1. hafnium titanium carbide HfTi₅C₄ (C2/m): r2SCAN bulk modulus 180 GPa
2. zirconium aluminum carbide Zr₃Al₃C₅ (P6₃/mmc): LDA bulk modulus 215 GPa [measured: bulk modulus 202 GPa (ceramic)]